Simulation summary

C18H34N4O6 (space group P-1) / r²SCAN + SOC / magnitude of the valence-band spin splitting: 0.00 meV / α (VB spin splitting): 0.00 eV Å / magnitude of the conduction-band spin splitting: 0.00 meV / conduction band spin splitting parameter αc: 0.00 eV Å
Sr2LaNbO6 (space group C2/m) / r²SCAN + SOC / magnitude of the valence-band spin splitting: 0.00 meV / α (VB spin splitting): 0.00 eV Å / magnitude of the conduction-band spin splitting: 0.00 meV / conduction band spin splitting parameter αc: 0.00 eV Å
Cd1 F6 Li1 Sc1 (space group P-31c) / r²SCAN + SOC / magnitude of the valence-band spin splitting: 0.00 meV / α (VB spin splitting): 0.00 eV Å / magnitude of the conduction-band spin splitting: 0.00 meV / conduction band spin splitting parameter αc: 0.00 eV Å
O8 Ta1 Te2 Y1 (space group Cmce) / r²SCAN + SOC / magnitude of the valence-band spin splitting: 0.00 meV / α (VB spin splitting): 0.00 eV Å / magnitude of the conduction-band spin splitting: 0.00 meV / conduction band spin splitting parameter αc: 0.00 eV Å
CaScO(BO3) (space group Pnma) / r²SCAN + SOC / magnitude of the valence-band spin splitting: 0.00 meV / α (VB spin splitting): 0.00 eV Å / magnitude of the conduction-band spin splitting: 0.00 meV / conduction band spin splitting parameter αc: 0.00 eV Å
C32H30Cl2N6Pd (space group C2) / r²SCAN + SOC / magnitude of the valence-band spin splitting: 9 meV / magnitude of the conduction-band spin splitting: 5 meV
Cl6 K1 Sc1 Sr1 (space group P-31c) / r²SCAN + SOC / magnitude of the valence-band spin splitting: 0.00 meV / α (VB spin splitting): 0.00 eV Å / magnitude of the conduction-band spin splitting: 0.00 meV / conduction band spin splitting parameter αc: 0.00 eV Å
Al1 Ce1 K1 S4 (space group P21/m) / r²SCAN + SOC / magnitude of the valence-band spin splitting: 0.00 meV / α (VB spin splitting): 0.00 eV Å / magnitude of the conduction-band spin splitting: 0.00 meV / conduction band spin splitting parameter αc: 0.00 eV Å
Cu2 Hf1 S2 Se1 (space group C2/m) / r²SCAN + SOC / magnitude of the valence-band spin splitting: 0.00 meV / α (VB spin splitting): 0.00 eV Å / magnitude of the conduction-band spin splitting: 0.00 meV / conduction band spin splitting parameter αc: 0.00 eV Å
Cs1 Ni1 P1 S4 (space group I4/mcm) / r²SCAN + SOC / magnitude of the valence-band spin splitting: 0.00 meV / α (VB spin splitting): 0.00 eV Å / magnitude of the conduction-band spin splitting: 0.00 meV / conduction band spin splitting parameter αc: 0.00 eV Å
BaLaGa3O7 (space group Cmm2) / r²SCAN + SOC / magnitude of the valence-band spin splitting: 0.00 meV / magnitude of the conduction-band spin splitting: 0.00 meV
KSr(BH4)3 (space group Pna21) / r²SCAN + SOC / magnitude of the valence-band spin splitting: 2 meV / magnitude of the conduction-band spin splitting: 4 meV
Ag1 Ca1 S1 Te2 Y1 (space group Cmcm) / r²SCAN + SOC / magnitude of the valence-band spin splitting: 0.00 meV / α (VB spin splitting): 0.00 eV Å / magnitude of the conduction-band spin splitting: 0.00 meV / conduction band spin splitting parameter αc: 0.00 eV Å
Ca3 Se4 Sn1 (space group Cmmm) / r²SCAN + SOC / magnitude of the valence-band spin splitting: 0.00 meV / α (VB spin splitting): 0.00 eV Å / magnitude of the conduction-band spin splitting: 0.00 meV / conduction band spin splitting parameter αc: 0.00 eV Å
RbHg2AlSe4 (space group I222) / r²SCAN + SOC / magnitude of the valence-band spin splitting: 23 meV / α (VB spin splitting): 0.29 eV Å / magnitude of the conduction-band spin splitting: 0.00 meV / conduction band spin splitting parameter αc: 0.10 eV Å
gallium(III) antimonide (space group P42/mnm) / r²SCAN + SOC / magnitude of the valence-band spin splitting: 0.00 meV / α (VB spin splitting): 0.00 eV Å / magnitude of the conduction-band spin splitting: 0.00 meV / conduction band spin splitting parameter αc: 0.00 eV Å
As4 Ba3 In2 (space group C2/m) / r²SCAN + SOC / magnitude of the valence-band spin splitting: 0.00 meV / α (VB spin splitting): 0.00 eV Å / magnitude of the conduction-band spin splitting: 0.00 meV / conduction band spin splitting parameter αc: 0.00 eV Å
C3H5N7O2 (space group Cc) / r²SCAN + SOC / magnitude of the valence-band spin splitting: 0.00 meV / magnitude of the conduction-band spin splitting: 0.00 meV
Na8 O14 Ti5 (space group P-1) / r²SCAN + SOC / magnitude of the valence-band spin splitting: 0.00 meV / α (VB spin splitting): 0.00 eV Å / magnitude of the conduction-band spin splitting: 0.00 meV / conduction band spin splitting parameter αc: 0.00 eV Å
C3 Ca3 Te1 (space group P-6m2) / r²SCAN + SOC / magnitude of the valence-band spin splitting: 0.00 meV / magnitude of the conduction-band spin splitting: 0.00 meV
TlYGeBr6 (space group P312) / r²SCAN + SOC / magnitude of the valence-band spin splitting: 48 meV / α (VB spin splitting): 0.32 eV Å / magnitude of the conduction-band spin splitting: 100 meV / conduction band spin splitting parameter αc: 0.92 eV Å
At1 Br2 K3 (space group P-3m1) / r²SCAN + SOC / magnitude of the valence-band spin splitting: 0.00 meV / α (VB spin splitting): 0.00 eV Å / magnitude of the conduction-band spin splitting: 0.00 meV / conduction band spin splitting parameter αc: 0.00 eV Å
Ca4NH5 (space group Immm) / r²SCAN + SOC / magnitude of the valence-band spin splitting: 0.00 meV / α (VB spin splitting): 0.00 eV Å / magnitude of the conduction-band spin splitting: 0.00 meV / conduction band spin splitting parameter αc: 0.00 eV Å
Ag4 S5 Ti1 (space group I4) / r²SCAN + SOC / magnitude of the valence-band spin splitting: 6 meV / magnitude of the conduction-band spin splitting: 0.00 meV / conduction band spin splitting parameter αc: 0.13 eV Å